First-principles data

Q: What does MACE-MPA-0 (machine-learned potential) give for Ag5Y in P4/mmm (remark: without LO-TO splitting)?
A: The highest-frequency Γ mode without LO–TO splitting is 134 cm⁻¹.

Q: What does PET-OMat-S (machine-learned potential) give for Nb3CrC4 in Pm-3m ((001) biaxial strain, ε = -2%) (remark: without LO-TO splitting)?
A: The highest-frequency Γ mode without LO–TO splitting is 628 cm⁻¹.

Q: What does PET-OMat-S (machine-learned potential) give for MoW3 in Immm (remark: without LO-TO splitting)?
A: The highest-frequency Γ mode without LO–TO splitting is 247 cm⁻¹.

Task: estimate the PBEsol result for TaRuRhGa in F-43m (on the lattice of ZrRuRhGa) (remark: without LO-TO splitting).
Answer: highest-frequency Γ mode without LO–TO splitting 172 cm⁻¹

Q: What does PBEsol give for NiAs-type IrSn ((11-20) biaxial strain, ε = +1%) (remark: without LO-TO splitting)?
A: The highest-frequency Γ mode without LO–TO splitting is 174 cm⁻¹.

Task: estimate the PBEsol result for ZrCoNiSi2 in I-4m2 (-2% [001] uniaxial strain) (remark: without LO-TO splitting).
Answer: highest-frequency Γ mode without LO–TO splitting 517 cm⁻¹

Q: What does PBEsol give for Ba6ZrSe8 in Fm-3m (remark: without LO-TO splitting)?
A: The highest-frequency Γ mode without LO–TO splitting is 168 cm⁻¹.

Task: estimate the HSE06 result for Sc2PBi in P63/mmc ((11-20) biaxial strain, ε = +1%) (remark: without LO-TO splitting).
Answer: highest-frequency Γ mode without LO–TO splitting 293 cm⁻¹